First-principles data

* Li-Lu-In compound Li2LuIn (Fm-3m, cubic), V_Lu^{0}, 32-atom supercell: optB88-vdW D(E) averaged from about 0.4 eV below to about 0.4 eV above EF 0.337 states/eV per atom
* Pt2GeSi (Pmc21): LDA D(E) averaged from about 0.4 eV below to about 0.4 eV above EF 0.256 states/eV per atom
* C2SiTa (P63mc, hexagonal), V_C^{0} (next to 1 Si and 3 Ta), 32-atom supercell: PBE D(E) averaged from about 0.4 eV below to about 0.4 eV above EF 0.340 states/eV per atom
* S3SeTaW (P3m1, trigonal), Cu_i^{0}, 36-atom supercell: r2SCAN+D3(BJ)-ATM+SOC D(E) averaged from about 0.4 eV below to about 0.4 eV above EF 0.411 states/eV per atom
* Mg3Sb2P4 (P-43m): r2SCAN D(E) averaged from about 0.4 eV below to about 0.4 eV above EF 0.225 states/eV per atom
* Ti-W compound TiW3 (Fm-3m, cubic): vdW-DF-cx D(E) averaged from about 0.4 eV below to about 0.4 eV above EF 0.737 states/eV per atom
* hafnium zirconium titanium nitride (Hf2ZrTi2N5) (Imm2, orthorhombic), C_N (site 4 of 5), with 10% carbon: PBE D(E) averaged from about 0.4 eV below to about 0.4 eV above EF 0.367 states/eV per atom
* hafnium titanium nitride (HfTi4N5) (R-3m, rhombohedral): r2SCAN+D3(BJ)-ATM D(E) averaged from about 0.4 eV below to about 0.4 eV above EF 0.390 states/eV per atom
* titanium niobium tantalum carbide (TiNb2TaC4) (P2/m, monoclinic), W_Ta, 1/4 substitution: r2SCAN D(E) averaged from about 0.4 eV below to about 0.4 eV above EF 0.332 states/eV per atom
* niobium telluride (Nb3Te4) (P63/m, hexagonal), Te_Nb^{0}, 28-atom supercell: r2SCAN D(E) averaged from about 0.4 eV below to about 0.4 eV above EF 0.368 states/eV per atom
* CGeSi2 (P3m1, trigonal), V_Si^{0} (site 5 of 6), 36-atom supercell: LDA D(E) averaged from about 0.4 eV below to about 0.4 eV above EF 0.186 states/eV per atom
* Ti-Mo-Al compound Ti3MoAl8 (Amm2, orthorhombic), Ti_Al^{0} (next to 8 Al, 2 Mo and 2 Ti), 36-atom supercell: LDA D(E) averaged from about 0.4 eV below to about 0.4 eV above EF 0.570 states/eV per atom
* CHf2N7Ti6 (I4/mmm, tetragonal): PBEsol D(E) averaged from about 0.4 eV below to about 0.4 eV above EF 0.373 states/eV per atom
* Hf2Se5TeZr, sheet: LDA (remark: doubtful) D(E) averaged from about 0.4 eV below to about 0.4 eV above EF 0.139 states/eV per atom
* platinum nickel silicide (Pt3NiSi4) (Pm, monoclinic), V_Pt^{0} (site 3 of 3), 32-atom supercell: PBE D(E) averaged from about 0.4 eV below to about 0.4 eV above EF 0.274 states/eV per atom
* Ta2SiGe (Imm2), Bi substituting for Si, 1 in 8: rev-vdW-DF2 D(E) averaged from about 0.4 eV below to about 0.4 eV above EF 0.446 states/eV per atom